DFT results

the interface of SiGe (75% Ge) with Ge on a (001) Si substrate was studied in HSE06 with spin–orbit coupling, where its conduction band discontinuity ΔEc (positive if higher in the second layer) equals 0.118 eV, its valence band discontinuity ΔEv (positive if higher in the first layer) equals -0.271 eV, its calculated Eg(first layer) equals 0.608 eV and its calculated Eg(second layer) equals 0.455 eV. Within HSE06 with spin–orbit coupling, the interface of MgSSe (87.5% Se) with MgSe on a (001) MgS0.125Se0.875 substrate is found to have a conduction band discontinuity ΔEc (positive if higher in the second layer) of -0.00168 eV, a valence band discontinuity ΔEv (positive if higher in the first layer) of -0.0433 eV, a calculated Eg(first layer) of 3.57 eV and a calculated Eg(second layer) of 3.53 eV.